DFT results

formula & space group & system & functional & remark & result \\
\hline
Sn(PF6)F & P1 & O on F's site, site 1a at 0.03 0.95 0.43 & r2SCAN+rVV10 with HSE06 band edges & - & transition level above valence band (+1/0) 1.28 eV; transition level below conduction band (+1/0) 4.96 eV; transition level above valence band (0/-1) 1.45 eV; transition level below conduction band (0/-1) 4.79 eV \\
CaCrO4 & I41/amd & Dy dopant on a Ca site & r2SCAN with HSE06 band edges & further charges may be stable; Its formation energy is below zero at every Fermi level, so either the crystal takes up this defect in bulk, or a competing phase that would limit it isn't listed; 4f levels left out & transition level above valence band (+1/0) 2.57 eV; transition level below conduction band (+1/0) 1.13 eV \\
BiO19Ta7 & P-6c2 & interstitial H & DD-RSH-CAM & - & transition level above valence band (+1/-1) 4.32 eV; transition level below conduction band (+1/-1) 0.92 eV \\
AsCdGaS & R3m & F dopant on a S site & r2SCAN with HSE06 band edges & - & transition level above valence band (+1/-1) 1.24 eV; transition level below conduction band (+1/-1) 0.15 eV \\
haidingerite (CaHAsO4·H2O) & - & H self-interstitial & hybrid DFT (HSE06) & - & transition level above valence band (+1/-1) 4.39 eV; transition level below conduction band (+1/-1) 1.88 eV \\
ordered Mg0.25Cd0.75S & P-43m & Er dopant on a Cd site & hybrid DFT (HSE06) & 4f levels left out & transition level above valence band (+1/0) 2.65 eV; transition level below conduction band (+1/0) 0.04 eV \\
Dy2OS2 & P21/c & Cl on S's site, site 4e at 0.18 0.63 0.58 & r2SCAN with HSE06 band edges & 4f levels left out & transition level above valence band (+1/0) 3.45 eV; transition level below conduction band (+1/0) 0.09 eV \\
Al11O15N & P1 & C on N's site & r2SCAN with HSE06 band edges & - & transition level above valence band (0/-1) 3.29 eV; transition level below conduction band (0/-1) 2.67 eV \\
FePS & P21/c & Br dopant on a S site & r2SCAN with HSE06 band edges & - & transition level above valence band (+1/0) 0.78 eV; transition level below conduction band (+1/0) 0.42 eV \\
Al2CaTe4 & P4/nbm & Ca vacancy & hybrid DFT (HSE06) & further charges may be stable & transition level above valence band (+2/0) 0.05 eV; transition level below conduction band (+2/0) 1.93 eV; transition level above valence band (0/-2) 0.44 eV; transition level below conduction band (0/-2) 1.54 eV \\
B1 MgS & - & interstitial Li & r2SCAN with HSE06 band edges & - & transition level above valence band (+1/0) 3.78 eV; transition level below conduction band (+1/0) 0.02 eV \\
AlGaO3 & R32 & Cr dopant on a Ga site & hybrid DFT (HSE06) & further charges may be stable & transition level above valence band (+2/+1) 0.45 eV; transition level below conduction band (+2/+1) 5.58 eV; transition level above valence band (+1/0) 1.37 eV; transition level below conduction band (+1/0) 4.66 eV; transition level above valence band (0/-1) 5.60 eV; transition level below conduction band (0/-1) 0.43 eV \\